According to harmonic transition-state theory on optB88-vdW//rev-vdW-DF2, the reaction Ir(hfac)(CO)2* → Ir(CO)2* + hfac* on Ir(111) precovered with 4.3 C2H5 per nm² (1.61 nm² cell, hfac: hexafluoroacetylacetonate) (remark: the same calculation in rev-vdW-DF2 missed its lab check on clean surfaces' barriers; the barrier may be too high, as the path starts above the reactants' lowest state; may be too fast, as any rise to the separated fragments isn't counted) has a base-10 logarithm of the forward reaction rate constant in s⁻¹ at 200 °C of -9.9, a base-10 logarithm of the forward reaction rate constant in s⁻¹ at 300 °C of -6.0 and a base-10 logarithm of the forward reaction rate constant in s⁻¹ at 400 °C of -3.3.